Simulation summary

* Ag1.75Cu0.25ZnSiS4 (space group Pc), statistically disordered mixed crystal: HSE06 calculated Eg 2.92 eV
* Ca3Ge0.476Sn0.524O (space group Pm-3m), statistically disordered mixed crystal: HSE06 calculated Eg 0.42 eV